First-principles data

formula  symmetry  case  functional  work function [eV]
Pd6Sn2Si  P-62m, no. 189  (10-10) surface, film thickness 12.0 Å  hybrid DFT (HSE06)  4.55
TiVMoCo  F-43m, no. 216  (110) surface, film thickness 8.4 Å  DFT (r2SCAN)  4.60
Au2Sn  I4/mmm  (101) surface, 13.6 Å film  TASK  4.12
MoReS4  Pc, no. 7  atomically thin sheet, 2L  WC  4.42